First-principles data

Formula & Space group & Method & Bulk modulus [GPa] \\
\hline
CdGa2GeAs4 & I-42m & MACE-MPA-0 (machine-learned potential) & 55 \\
CaIrAl3 & I4mm & DFT (PBEsol) & 83 \\